1. Nb(CH2)/NbSi2(10-12) (Si-terminated): rev-vdW-DF2 shortest Nb–Si bond length between adsorbate and surface 2.46 angstrom, shortest Nb_ads–Nb_surf distance 3.01 angstrom, shortest C–Si bond length between adsorbate and surface 1.90 angstrom, shortest C–Nb bond length between adsorbate and surface 2.45 angstrom, intra-adsorbate Nb–C bond length 2.33 angstrom, r_max(C–H), adsorbate-internal bonds 1.12 angstrom